the reaction Rh(C2H4)2(acac)* → Rh(C2H4)2* + acac* on Rh(111) precovered with 15.9 Zn per nm² (1.57 nm² cell, acac: acetylacetonate) was studied in optB88-vdW//rev-vdW-DF2 (remark: the same calculation in rev-vdW-DF2 missed its lab check on clean surfaces' barriers; DFT didn't follow the whole path), where its transition-state energy relative to the adsorbed reactant equals 0.70 eV and its apparent activation energy relative to the gas-phase reactant equals -0.32 eV.